Formula & System & Theory & Remark & Segregation energy from a substitutional site in bulk Cu (negative if bound) [eV] \\
\hline
F segregated at the Σ9 (114)[1-10] symmetric tilt grain boundary in fcc Cu & substituting for Cu 2.1 Å from the boundary plane, one solute atom per 1.08 nm² & r2SCAN & this method missed its lab check & -0.38 \\